- bare TiN(100) surface, surface Ti atom (bonded to 5 N, and to F of the adsorbate; 0.1 Å below the adsorbate-free surface's top heavy atom; one of 4 alike) beside intact adsorbed TaF5, at a coverage of 0.86/nm²: PBEsol ΔSCF on r²SCAN+rVV10 geometries (remark: its lab check passed, but had no case like this; its calibration, in a metal, may not carry over) Ti 2p3/2 binding energy (referenced to the Fermi level, calibrated to one measured line) 454.85 eV